{"compound": "Si-H cleavage reaction between the F⁻ anion and silicon in aqueous media (cluster model: Si(SiH3)3-H)", "system": "4 additional explicit water molecules, 1 M etchant, associative mechanism", "method": "ωB97M-V/C-PCM//B3LYP-D4", "remark": "this method missed its lab check", "largest free energy barrier at 25 °C measured from the reactants or any preceding minimum [kJ mol⁻¹]": 129.2, "base-10 logarithm of the per-bond Eyring rate in s⁻¹ at 25 °C and an etchant concentration of 1 mol L⁻¹": -9.8}
{"compound": "oxygen-vacancy complex with 2 hydrogen atoms near the interface of SiO2-capped 4H-SiC(11-20)", "system": "0.6 angstroms inside the SiO2 (amorphous) from interface 1", "method": "hybrid DFT (HSE06)", "remark": "one site in one model", "total spin magnetic moment (q = -1) [μ_B]": 1, "highest Hirshfeld atomic spin density, on Si, q = -1 [μ_B]": 0.44}
{"compound": "reaction Si2H6* → 2 SiH3* on Ni-terminated δ-Ni2Si(100) (axes b < a < c) precovered with 13.4 Si per nm²", "system": "A = 1.05 nm²", "method": "r2SCAN+rVV10//rev-vdW-DF2", "remark": "the same calculation in rev-vdW-DF2 missed its lab check on clean surfaces' barriers", "E_a from the adsorbed reactant [eV]": 1.26, "transition-state energy relative to the gas-phase reactant [eV]": 0.82}
{"compound": "rhombohedral Ga1 In1 O4 Zn1", "space_group": "R3m, no. 160", "system": "Cr_Ga, RTA at 300 K, ordered configuration, 1×10²⁰ cm⁻³ defects in the +1 charge state with 2 unpaired electrons each, without scattering by free carriers", "method": "PBEsol (partly with r2SCAN force constants) + T-matrix and Boltzmann transport", "remark": "the same calculation in r2SCAN missed its lab check on dopants that give free carriers; the defect's scattering is probably a little low; leaves out scattering by the defect's spin or reorientation; the real, disordered material conducts heat much less well", "phonon MFP at 50% thermal conductivity accumulation [nm]": 170}